{"formula": "orthorhombic TiMo", "sg": "Cmmm", "xc": "PET-MAD-S 1.6 (machine-learned potential)", "volume [Å³ per atom]": 16.0}
{"formula": "hexagonal Hf₆FeGa₂", "sg": "P-62m", "case": "neutral Ga vacancy, 27-atom supercell, referenced to the pure elements", "xc": "DFT-PBEsol", "formation energy [eV]": 3.19}
{"formula": "rhombohedral Bi2Se3", "sg": "R-3m", "case": "sheet, 3 layers", "xc": "PBE+D3", "electron affinity [eV]": 5.11}
{"formula": "hexagonal TaMo₃S₆Te₂", "sg": "P-6m2", "case": "neutral Ta-on-Mo antisite defect (next to 6 Te), 36-atom supercell, referenced to the pure elements", "xc": "PET-OMat-S (machine-learned potential)", "remark": "doubtful: it includes the strain energy of another functional's geometry", "formation energy [eV]": 0.17}
{"formula": "cubic AgCd", "sg": "Pm-3m", "xc": "WC", "density of states within about 0.4 eV of the Fermi level [states/eV per atom]": 0.282}
{"formula": "monoclinic TiGeSi", "sg": "P2", "case": "Sc dopant on a Ti site (next to 5 Ge, 5 Si and 4 Ti), with 8.33% scandium", "xc": "DFT-PBE", "lattice constant a [Å]": 4.944, "lattice constant b [Å]": 8.502, "lattice constant c [Å]": 5.024, "mean distance from the doped site to its 14 nearest neighbours [Å]": 2.937, "change in volume per atom [%]": 1.224}
{"formula": "trigonal Ga₄TeSeS₂", "sg": "P3m1", "case": "Al dopant on a Ga site (site 4 of 4), 1/16 substitution", "xc": "vdW-DF-cx", "calculated widest gap near the Fermi level [eV]": 0.287, "calculated gap between filled and empty levels [eV]": 0.287}
{"formula": "hexagonal Pt₆Ge₂Si", "sg": "P-6", "xc": "PET-OMAD-S (machine-learned potential)", "formation energy [eV per atom]": -0.47}